crystal & system & method & remark & lg of the substrate-to-substrate uptake rate ratio, Ru(0001) divided by SiOCH, T = 250 °C & lg of the substrate-to-substrate uptake rate ratio, Ru(0001) divided by SiOCH, T = 350 °C \\
\hline
adsorbate-free Ru(0001) against model SiOCH (methylated a-SiO$_{2}$, 2.8 Si-bound CH$_{3}$ and 1.4 OH per square nanometre) & initial uptake of (2,4-dimethylpentadienyl)(ethylcyclopentadienyl)ruthenium after the inhibitor acetylacetone (enol) (100 Pa; a layer with a one-molecule gap in each cell wherever it stays), precursor partial pressure 10 Pa & transition-state theory on r2SCAN+rVV10 (no better than guessing on published processes) & this method missed its lab check on sticking probabilities; first steps on ideal surfaces, not a film's selectivity; one patch of a glass that a learned potential made; the slab may have a lower form; this approach missed its lab check on selectivity; uptake on Ru(0001) may be too high; uptake on SiOCH may be too low & 11.0 & 9.2 \\